Simulation summary

Within r2SCAN+rVV10, Zr4Te29.3O66.7 glass (remark: a learned potential made the glass) is found to have a density of 5.491 g/cm³, a Young's modulus of 49.7 GPa, a mean coordination of the cations of 4.34, a mean bond length of 1.996 Å and a formation energy of -1.41 eV/atom.